Simulation summary

r2SCAN+rVV10 run on ordered Ag2Te0.5S2.5 (space group I4/m, No. 87) finished: shear modulus = 25 GPa, Young's modulus E = 67 GPa
r²SCAN run on Ti3Nb2MoB4 (space group P2/m) finished: shear modulus = 164 GPa, Young's modulus E = 397 GPa
r²SCAN run on scandium bismuth selenide (Sc2BiSe) (space group P-6m2, No. 187) finished: shear modulus = 43 GPa, Young's modulus E = 107 GPa
r²SCAN run on low-temperature Li3AsO4 finished: shear modulus = 41 GPa, Young's modulus E = 103 GPa
r²SCAN run on Ba2NbO4 (space group I4/mmm) finished: shear modulus = 55 GPa, Young's modulus E = 143 GPa
r²SCAN run on TiV2Mo3B4 (space group Amm2) finished: shear modulus = 208 GPa, Young's modulus E = 502 GPa
r²SCAN run on η6-Cu5Sn4 (space group C2) finished: shear modulus = 43 GPa, Young's modulus E = 112 GPa
r²SCAN run on Ti8CN2 (space group C2/m, No. 12) finished: shear modulus = 96 GPa, Young's modulus E = 241 GPa
r²SCAN run on Ti4N3 (space group C2/m) finished: shear modulus = 134 GPa, Young's modulus E = 337 GPa
PBEsol run on Co2ZnSi (space group P4/mmm) finished: shear modulus = 94 GPa, Young's modulus E = 246 GPa
r2SCAN+rVV10 run on gold indium selenide (AuInSe2) (space group Ibam, No. 72) finished: shear modulus = 13 GPa, Young's modulus E = 34 GPa
r2SCAN+rVV10 run on Ra5V3O12F (space group P6_3/m, No. 176) finished: shear modulus = 25 GPa, Young's modulus E = 67 GPa
r2SCAN+rVV10 run on bismuth ruthenium telluride (BiRuTe) (space group P2_1/c, No. 14) finished: shear modulus = 71 GPa, Young's modulus E = 176 GPa
r²SCAN run on RbBaPS4 (space group Pnma, No. 62) finished: shear modulus = 9 GPa, Young's modulus E = 24 GPa
r2SCAN+rVV10 run on ordered HgI1.5Br0.5 (space group Cm, No. 8) finished: shear modulus = 6 GPa, Young's modulus E = 14 GPa
r²SCAN run on pyrochlore Ho2Hf2O7 finished: shear modulus = 105 GPa, Young's modulus E = 266 GPa